DFT results

| Formula | Space group | System | Functional | Remark | Result |
|---|---|---|---|---|---|
| K2PdC2 (potassium palladium carbide) | P-3m1 | +1% uniaxial deformation along [0001] | PBEsol | doubtful | hole mass (harmonic mean over directions) 0.776 m_e |
| Al3P2As | P3m1 | - | PBEsol | - | hole mass (harmonic mean over directions) 0.307 m_e; shear modulus (Hill average) 43.56 GPa; Young's modulus (Hill average) 111.0 GPa; elastic constant C11 148.4 GPa; elastic constant C12 52.94 GPa |
| GeC | R-3m | +1% uniaxial strain along [1-100] | GFN1-xTB (tight binding) | - | hole mass (harmonic mean over directions) 0.248 m_e; energy relative to the unstrained cell 1.008 meV/atom; uniaxial stress, positive in tension 2.482 GPa |
| HfSiC2 | R3m | -2% uniaxial strain along [0001] | rSCAN | doubtful | hole mass (harmonic mean over directions) 1.393 m_e |
| NaH (sodium hydride) | Fm-3m | - | LDA | - | hole mass (harmonic mean over directions) 1.305 m_e |
| rock salt LiCl | Fm-3m | (001) biaxial strain, ε_∥ = +3.6%, ε_⊥ = 0 | r2SCAN | doubtful | hole mass (harmonic mean over directions) 1.188 m_e |
| ScAl2N3 (scandium aluminum nitride) | P3m1 | +3% uniaxial deformation along [0001] | PBE+D2 | doubtful | hole mass (harmonic mean over directions) 1.014 m_e |
| ordered Ga0.75Al0.25Sb | P-43m | - | GLLB-SC | - | hole mass (harmonic mean over directions) 0.088 m_e |